Na2InBO4 (space group I-4) | DFT-PBEsol | static dielectric constant ε0 10.3
ordered Ti0.5Zr0.5O2 (space group C2/m), +3% uniaxial deformation along [001], cell otherwise fixed | DFT (r2SCAN) | reciprocal of the direction-averaged inverse hole effective mass 2.386 m_0 | median of the energy distribution of optical transitions 7.182 eV | strain energy 9.708 meV/atom | uniaxial stress (tension positive) 7.747 GPa
SbN9 (space group R-3) | HSE06+D3 | volume 15.1 Å3/atom
Ce2AgAuSi2 (space group P3m1) | DFT (r2SCAN) | DOS near EF (about ±0.2 eV) 1.106 states/eV per atom | DOS spin polarization near EF 82.24 % | max. atomic spin moment ms 0.920 μB
Ta7Mo (space group R-3m), +1.2% strain applied along the [1-100] axis | DFT (r2SCAN) | a-axis lattice constant 4.673 Å | c-axis length 22.79 Å | density ρ 15.89 g cm⁻³ | nearest-neighbor distance averaged over all atoms 2.807 Å | shortest bond length from Mo to its first coordination sphere 2.787 Å | distance from Mo to its farthest first-shell neighbor 2.859 Å
WPt3 (space group Pm-3n) | EAM (force field) (remark: doubtful: the cell is unstable against strain in DFT) | bulk modulus B 239 GPa
BaAl2Ga2O7 (space group P63/m), 4.5 GPa | DFT-PBEsol | electron effective mass 0.37 m_0
Ca7As3O2 (space group I4/mmm) | DFT-PBEsol | elastic stiffness constant C33 88.87 GPa | elastic stiffness constant C44 34.73 GPa | polycrystalline Poisson's ratio ν (Hill average) 0.255 | longitudinal acoustic velocity (polycrystalline average) 5.499 km s⁻¹ | S-wave velocity of the polycrystalline material 3.155 km s⁻¹ | Debye temperature ΘD from the average sound velocity 376.8 K
C5FeSe5 (space group C2/c), (100) biaxial strain, ε∥ = +2%, ε⊥ = 0 | rVV10 | electron effective mass 2.99 m_0
Xe (space group Fm-3m) | r2SCAN+rVV10 | volume 57.3 Å3/atom
Cr6PdGa (space group Pm-3) | TM | volume 11.9 Å3/atom
YIr2In (space group P63/mmc), +4.5% uniaxial deformation along [1-100], cell otherwise fixed | DFT-PBEsol (remark: doubtful: the average over energy may be far from the value at the Fermi level itself, and can even change the other way) | DOS near EF (about ±0.2 eV) 1.110 states/eV per atom